Simulation summary

ordered In₀.₅Al₀.₅P (P4̄m2), +2% uniaxial strain along [001] by HSE06 → calculated bandgap 2.23 eV; vs expt.: In0.5Al0.5P (alloy, F-43m): smallest direct gap = 2.61 eV (film, 6e+17 carriers per cm³, p-type cladding layer in laser structure, photoreflectance)
HfZrTi2O8 (I-4) by HSE06 → calculated bandgap 4.76 eV
ZrMoN2 (C2/m) by LDA → calculated bandgap 0.00 eV
cubic spinel In₂O₄Zn, +1% biaxial strain in the (001) plane by TASK → calculated bandgap 2.63 eV